According to a collision-limit estimate on PBE0-D3(BJ), the gas-phase reaction Ru(allyl)2(cod) → Ru(allyl)2 + cod (cod: 1,5-cyclooctadiene) (remark: not checked against measurements; a ground state's spin is unsure) has a log10 of an upper bound on the high-pressure rate constant in s⁻¹ at 200 °C of -3.8, a log10 of an upper bound on the high-pressure rate constant in s⁻¹ at 300 °C of 0.6 and a log10 of an upper bound on the high-pressure rate constant in s⁻¹ at 400 °C of 3.7.
According to harmonic transition-state theory on rev-vdW-DF2, SiBrI₂* → SiI₂* + Br* on the Si/Ti-terminated C54-TiSi₂(131) surface (lattice parameters a < b < c) (remark: this method missed its lab check on barriers) has a decadic logarithm of the forward rate coefficient in s⁻¹ at 200 °C of 10.9, a decadic logarithm of the forward rate coefficient in s⁻¹ at 300 °C of 11.1, a decadic logarithm of the forward rate coefficient in s⁻¹ at 400 °C of 11.3 and a log10 of the reverse rate constant in s⁻¹ at 300 °C, per site at unit coverages of 7.7.
At the r²SCAN level, an O atom (bonded to 2 Ga and 2 Zn; 3.77 Å from the defect) at interstitial H (charge +1; as a hydroxyl; nearest metals Ga at 2.5 Å, Ga at 2.5 Å, In at 2.6 Å, Ga at 2.9 Å and Ga at 3.3 Å) in amorphous In-Ga-Zn-O (In:Ga:Zn = 1:2:1) (remark: not checked against measurements; a learned potential made the glass; without the cell's charged background, about 0.2 eV higher per unit of positive charge; with the core hole its sign may differ) shows an initial-state O 1s core-level binding energy shift relative to the O average in the defect-free film of -0.01 eV and an O 1s binding energy shift in the initial-state approximation, relative to the same atom without the defect of 0.35 eV.
According to r2SCAN+rVV10, the removal of one surface atom as SiCl4(g) on (0001)-oriented α-quartz SiO₂ with 2 Cl in place of each of 3.5 O atoms per nm² of its originally bare, siloxane-bridged surface (A = 1.44 nm² per surface cell) (remark: not checked against measurements; a rebuilt layer, which a real surface needn't reach; an upper bound) has a ΔE_rem (minimum over sites found, any ligands supplied by the surface) of 4.79 eV.
At the LAK on r2SCAN geometries level, an H atom (neighbours Ga at 1.52 Å (which has 3 O), Zn at 1.94 Å (4 O); nearest O at 2.05 and 2.73 Å) at an O vacancy holding one H (charge -1; as H on metal; the missing O was bonded to 1 In, 2 Ga and 1 Zn; nearest metals Zn at 1.6 Å, In at 2.0 Å, Ga at 2.3 Å, In at 3.2 Å and Ga at 3.4 Å) in reduced-density amorphous InGaZnO₄ (ρ = 5.24 g cm⁻³) (remark: such values missed their lab check, which had only other elements; a learned potential made the glass; it may ionize in a larger cell; metals trap two of the electrons, and in HSE06 such forms are almost never as stable as charge +1) shows a ²H quadrupole coupling C_Q (eQV_zz/h) of 0.089 MHz and an EFG tensor asymmetry of 0.19.
At the HSE06 level, a vacant aluminum site adjacent to substitutional oxygen on the nitrogen site in aluminium nitride (charge +1, spin 3/2, about Cs symmetry, nucleus: Al with 4 N at 1.87 to 1.89 Å, 1.89 Å from the atom with the most spin, mean of 2 alike) (remark: a state with opposed spins is lower; the ground state is unsure) shows a ²⁷Al quadrupolar coupling constant of 4.17 MHz, an asymmetry parameter of the electric-field-gradient (EFG) tensor of 0.09, a spin density integrated over the atom's Voronoi cell of 0.000 electrons, a s-orbital spin population in the atom's PAW sphere of -0.003 electrons, a p-projected spin magnetization within the atom's PAW sphere of -0.006 electrons and a d-orbital spin population in the atom's PAW sphere of 0.004 electrons.
According to RPBE on rescaled rev-vdW-DF2 geometries, S_Ni in the outermost plane of δ-Ni₂Si(100) (Ni termination) (b < a < c setting, S relaxes off-site) (remark: the same calculation in rev-vdW-DF2 missed its lab check on pure metals; the clean slab may be magnetic; run without spin, though it may be magnetic; metastable, as the impurity lies lower away from the site) has a substitutional formation energy (S from H₂S(g) − H₂(g), Ni to ferromagnetic solid Ni) of -0.37 eV.
According to r2SCAN+rVV10, single Hf adatom on a free-standing h-BN monolayer containing a single N vacancy (remark: this method missed its lab check; the highest hop lies on one face, not in the crossing) has a saddle-point energy for passing through, measured from the free-atom limit of -1.99 eV, a transition-state energy of through-layer migration, bulk hafnium as reference of 4.70 eV and a relative energy of the pass-through transition state (zero: adatom on pristine sheet) of -1.12 eV.
According to ωB97M-V//r2SCAN+rVV10, the reaction O-H* + HfCp(NMe2)3 → O-Hf(C5H5)(NMe2)2* + HNMe2 (HfCp(NMe2)3 = (cyclopentadienyl)tris(dimethylamido)hafnium) at a full inhibitor layer of acetic acid (bound by AcOH + OH* → C2H3O2* + H2O; 6.7 per nm²), less one molecule per cell, on amorphous HfO₂ film surface with an areal OH density of 6.7/nm² (slab cell with a surface area of 1.19 nm²) (remark: not checked against measurements; a surface atom is drawn up, over an unknown barrier; one patch of a glass that a learned potential made; other bonds change too) has a reaction energy to the adsorbed products, relative to the separated reactants of -0.91 eV.
At the DD-RSH-CAM level, nitrogen in an interstitial position in tungstenite (tungsten disulphide) (space group P6₃/mmc) (remark: a lower state may be missing; this method missed its lab check) shows an upper limit of the stable charge-state range of 0.00 e and a lowest stable net charge of -1 e.
At the ωB97M-V without VV10//ωB97X-D3(BJ) level, gaseous CoBr3 (name: cobalt tribromide) shows a μ of 0.00 D.
At the rev-vdW-DF2 level, SiF₂(ads) → SiF(ads) + F(ads) on the Ir(111) surface shows a transition-state Si–F bond length for the bond being broken of 2.47 Å, a magnitude of the TS imaginary frequency with the slab atoms held fixed of 180 1/cm, a net adsorbate charge at the transition state from Bader analysis of 0.52 e and a ΔZPE‡ (forward) of -0.03 eV.